Calculated properties

hexagonal BeMg (#187), at p = 8 GPa by PBE+D3(BJ) => volume 13.1 Å³/atom